Computed values

With HSE06, we obtain for GaKTe2 [#122] a volume of 36.9 Å3/atom.